Crystal; Symmetry; System; Functional; Mean outward NN displacement Δr around the defect [Å]; Displacement d_max of the most displaced host atom [Å]
GeSi2; #8; neutral Si-on-Ge antisite defect (site 3 of 4), calculated in a cell of 36 atoms; PBE; -0.042; 0.047
Cd5S2SeTe2; Cm; neutral Se-on-S antisite (site 1 of 2), 30-atom cell; r2SCAN; 0.083; 0.091